First-principles data

[ωB97X-D3(BJ)] gaseous Cr(CO)5(PF3)⁻, doublet, anion of: pentacarbonyl(trifluorophosphine)chromium: shortest distance from the central chromium atom to a ligand carbon atom = 1.849 Å, longest Cr(center)–C(ligand) distance = 1.887 Å, chromium–phosphorus distance = 2.362 Å, C-Cr-C bond angle (min.) = 90 degrees, largest carbon–chromium–carbon bond angle = 175 degrees, minimum bond angle θ(C–Cr–P) = 86 degrees